Computed values

Ca2MgZn3Ga4 (P-4m2); DFT-r2SCAN; permittivity at 633 nm (ε1) -4.6; permittivity at 633 nm (ε2) 20
Pd7Tb3P4 (No. 12); DFT-r2SCAN; permittivity at 633 nm (ε1) 4.9; permittivity at 633 nm (ε2) 14
Zn2CaBa (No. 123); DFT-r2SCAN; permittivity at 633 nm (ε1) -6.9; permittivity at 633 nm (ε2) 11
RhZrLa (No. 129); DFT-r2SCAN; permittivity at 633 nm (ε1) 1.6; permittivity at 633 nm (ε2) 17
GaMn4Mo (No. 216); DFT-r2SCAN; permittivity at 633 nm (ε1) -2.8; permittivity at 633 nm (ε2) 37
ZnHf2P (No. 11); DFT-r2SCAN; permittivity at 633 nm (ε1) 4.6; permittivity at 633 nm (ε2) 18
Sc4MgNi5 (P4/mmm); DFT-r2SCAN; permittivity at 633 nm (ε1) -2.4; permittivity at 633 nm (ε2) 8.1
MoRuP (P-62m); DFT-r2SCAN; permittivity at 633 nm (ε1) 4.6; permittivity at 633 nm (ε2) 32
Zn4Ag4Ba3 (No. 71); DFT-r2SCAN; permittivity at 633 nm (ε1) -12; permittivity at 633 nm (ε2) 11
CuRhCoGe (No. 216); DFT-r2SCAN; permittivity at 633 nm (ε1) -3.6; permittivity at 633 nm (ε2) 16
In2FeLa6 (No. 139); DFT-r2SCAN; permittivity at 633 nm (ε1) 0.62; permittivity at 633 nm (ε2) 20
NbTi3C2As2 (No. 156); DFT-r2SCAN; permittivity at 633 nm (ε1) 3.4; permittivity at 633 nm (ε2) 18
Ta2RuPt (C2/m); DFT-r2SCAN; permittivity at 633 nm (ε1) 1.3; permittivity at 633 nm (ε2) 26
ZnRuNiY2 (No. 44); DFT-r2SCAN; permittivity at 633 nm (ε1) 3.2; permittivity at 633 nm (ε2) 18
Y5ZrN6 (C2/m); DFT-r2SCAN; permittivity at 633 nm (ε1) 4.0; permittivity at 633 nm (ε2) 0.28
SnY2C (No. 166); DFT-r2SCAN; permittivity at 633 nm (ε1) 0.22; permittivity at 633 nm (ε2) 11
Pd6SrSb4 (No. 187); DFT-r2SCAN; permittivity at 633 nm (ε1) -6.1; permittivity at 633 nm (ε2) 12
PbPd2Sr2 (No. 15); DFT-r2SCAN; permittivity at 633 nm (ε1) -3.3; permittivity at 633 nm (ε2) 14
YPd4CuZn2 (R-3m); DFT-r2SCAN; permittivity at 633 nm (ε1) -6.8; permittivity at 633 nm (ε2) 15
Zn3AgCu2 (No. 123); DFT-r2SCAN; permittivity at 633 nm (ε1) -14; permittivity at 633 nm (ε2) 1.8
Ga2Cu8Si (No. 12); DFT-r2SCAN; permittivity at 633 nm (ε1) -11; permittivity at 633 nm (ε2) 12
La2PtZn5 (Cmcm); DFT-r2SCAN; permittivity at 633 nm (ε1) -10; permittivity at 633 nm (ε2) 16
Au2SrBa (No. 38); DFT-r2SCAN; permittivity at 633 nm (ε1) -4.1; permittivity at 633 nm (ε2) 5.4
PdMgCa (No. 62); DFT-r2SCAN; permittivity at 633 nm (ε1) -14; permittivity at 633 nm (ε2) 11